Simulation summary

Ir (Fm-3m), step along [011] on the (100) surface, unreconstructed, one layer high, from the vicinal (11 -1 1) surface with terraces 14.9 Å wide; LDA on rescaled PBEsol geometries (remark: the same calculation in r2SCAN+rVV10 missed its lab check; not converged with the slab's thickness or the k-mesh); energy to form one repeat length of step edge 223 meV; formation energy per unit length of step edge 82.4 meV/Å